crystal  system  theory  substitution energy [eV]
stannite ZnCu₂GeS₄  boron replacing germanium (B_Ge), 1 in 4  DFT-PBEsol  0.31